Calculations on Ca2AlAsO6 in #225 (at 6 GPa) with r²SCAN yield an electron effective mass of 0.37 m_e.

Calculations on ordered MnS0.5Se0.5 in #12 (+1.6% uniaxial strain along [001]) with PBEsol (remark: doubtful: the gap is so narrow that the bands may be inverted) yield an electron effective mass of 0.82 m_e.

With LDA, we obtain for Al3B5N8 in Pmm2 an electron effective mass of 0.65 m_e.

Calculations on ordered Sr0.5Ca0.5S in #123 with GLLB-SC (remark: doubtful) yield an electron effective mass of 0.45 m_e.

Calculations on ZrSi7C8 in P3m1 with r²SCAN yield an electron effective mass of 0.36 m_e.

Calculations on ZnSiO3 in #72 (+1.5% uniaxial strain along [100]) with PBEsol yield an electron effective mass of 0.46 m_e.

With PBEsol, we obtain for MgCd2Zn2Te5 in #44 (+2% biaxial strain in the (001) plane, other dimensions held) an electron effective mass of 0.08 m_e.

Calculations on Ta2O5 in #59 (-1.5% biaxial strain in the (100) plane) with PBEsol yield an electron effective mass of 0.39 m_e.

With LDA, we obtain for ordered In0.4Al0.6N in #160 (-1% biaxial strain in the (0001) plane) an electron effective mass of 0.18 m_e.

With rev-vdW-DF2, we obtain for PbSnBr2I2 in #6 (+2.4% biaxial strain in the (001) plane, other dimensions held) an electron effective mass of 0.44 m_e.

Calculations on CdZnAl4O8 in #216 with PBEsol yield an electron effective mass of 0.32 m_e.

With r²SCAN, we obtain for HfZrSi2O8 in Pm (on the lattice of HfZrTi2O8) an electron effective mass of 1.34 m_e.